Crystal; Case; Theory; Mean bond length from Zn to the ligand's carbonyl O [Å]; Mean Zn–O(aqua) distance [Å]; no. of H-bonds donated to outer H₂O; Number of H-bonds accepted from outer-shell waters
aqueous [Zn(C5H7O2)2(H2O)2]; "octahedral, singlet, ligand bound by 4 carbonyl O; ligand, in any protonation state: acetylacetonate"; B3LYP-D4/C-PCM with 12 explicit outer waters; 2.088; 2.155; 4; 6